Task: estimate the r²SCAN result for tetragonal Fe3PtNi3 [I4mm, no. 107].
Answer: ΔHf -0.07 eV/atom

Task: estimate the r²SCAN result for V4InC2Sb [P-6m2].
Answer: ΔHf -0.40 eV/atom